First-principles data

compound	space group	functional	result	experiment
rhombohedral RaGa$_{2}$H$_{6}$ (radium gallium hydride)	R3m, rhombohedral	PET-MAD-S 1.6 (machine-learned potential)	volume 18 Å³ per atom	-
monoclinic Al$_{4}$BAs$_{3}$Sb$_{2}$	Cm, monoclinic	HSEsol+SOC	calculated smallest direct gap 1.266 eV; hole mass (harmonic mean over directions) 0.236 m_e	-
1T-VS$_{2}$	P$\bar{3}$m1, trigonal	rVV10	calculated band gap 0.0 eV	-
tetragonal Cu$_{2}$ZnGeSe$_{4}$	I$\bar{4}$, tetragonal	r²SCAN	lowest optical phonon at the zone centre (negative if imaginary) 62.39 cm⁻¹; mean lattice thermal conductivity at 300 K 6.271 W/(m K); lattice thermal conductivity across the c axis at 300 K 6.150 W/(m K); lattice thermal conductivity along the c axis at 300 K 6.514 W/(m K); mean lattice thermal conductivity at 300 K with a single isotope of each element 6.340 W/(m K)	Cu2ZnGeSe4 (phase not stated): thermal conductivity 3.21 W/(m K) (300 K)